First-principles data

Ba₃Zr₂VO₉ [C2/m] was studied in r²SCAN+U, where its magnetic moment equals 0.00 μB/atom.
Within r²SCAN+U+rVV10, NaFe₃Cl₁₂ [R3c] is found to have a magnetic moment of 0.81 μB/atom.
Within r²SCAN, Ni₂Zr₃B₂N₃ [I4/mmm] is found to have a magnetic moment of 0.00 μB/atom.
Within r²SCAN+U, LiPbUCl₆ [P3̄1c] is found to have a magnetic moment of 0.33 μB/atom.
Ni₂NbAl [P6₃/mmc] was studied in r²SCAN, where its magnetic moment equals 0.04 μB/atom.
Hf2NiAl3 [R-3m] was studied in r²SCAN, where its magnetic moment equals 0.00 μB/atom.
FrEuZnTe₃ [Cmcm] was studied in r²SCAN+rVV10, where its magnetic moment equals 0.00 μB/atom.
Y₂CoPdC [P4/mmm] was studied in r²SCAN, where its magnetic moment equals 0.00 μB/atom.
Within r²SCAN, Ba₃Au₂ [R3̄] is found to have a magnetic moment of 0.03 μB/atom.
Within r²SCAN, PbPdNpO6 [P-31c] is found to have a magnetic moment of 0.00 μB/atom.
Within r²SCAN, Y₂NiPt₃Ga₄ [P4̄m2] is found to have a magnetic moment of 0.00 μB/atom.
Within r²SCAN, YTiSi [Pnma] is found to have a magnetic moment of 0.63 μB/atom.
CuZnPtO₄ [Imma] was studied in r²SCAN+U, where its magnetic moment equals 0.00 μB/atom.
Sc₅Co₂ [C2/c] was studied in r²SCAN, where its magnetic moment equals 0.00 μB/atom.
Within r²SCAN, In7IrVO8 [F-43m] is found to have a magnetic moment of 0.00 μB/atom.
CeP₂ [Cc] was studied in r²SCAN, where its magnetic moment equals 0.33 μB/atom.
Within r²SCAN, ScCoNiSi2 [I-4m2] is found to have a magnetic moment of 0.23 μB/atom.
Within r²SCAN, Cr₃MnPt₁₂ [P4/mmm] is found to have a magnetic moment of 0.00 μB/atom.
Within r²SCAN+rVV10, CsCu₂PuCl₈ [P3̄m1] is found to have a magnetic moment of 0.25 μB/atom.
Within r²SCAN, La4RuSb [P21/m] is found to have a magnetic moment of 0.08 μB/atom.
Zr₆Fe₂Au [Immm] was studied in r²SCAN, where its magnetic moment equals 0.00 μB/atom.
AgIr₃O₉ [P2₁/m] was studied in r²SCAN, where its magnetic moment equals 0.00 μB/atom.
Mn [I-43m] was studied in r²SCAN, where its magnetic moment equals 0.37 μB/atom.
Within r²SCAN, AgPdMoO₅ [C2/c] is found to have a magnetic moment of 0.12 μB/atom.
RbSrCrF₆ [Imma] was studied in r²SCAN+U, where its magnetic moment equals 0.33 μB/atom.
Within r²SCAN, NpMgPd₆ [P4/mmm] is found to have a magnetic moment of 0.00 μB/atom.
Within r²SCAN+rVV10, Li₂Sr₂UTe₅ [C2/m] is found to have a magnetic moment of 0.00 μB/atom.
MnSc2UO8 [Cmmm] was studied in r²SCAN+U, where its magnetic moment equals 0.00 μB/atom.
Within r²SCAN, Cu₃SnO₄ [Cm] is found to have a magnetic moment of 0.13 μB/atom.
Li₄FeCrO₆ [P1] was studied in r²SCAN+U, where its magnetic moment equals 0.00 μB/atom.
Within r²SCAN, Rb₃EuV₂O₈ [P3̄m1] is found to have a magnetic moment of 0.43 μB/atom.
Within r²SCAN+U+rVV10, VI₂Br [C2/m] is found to have a magnetic moment of 0.50 μB/atom.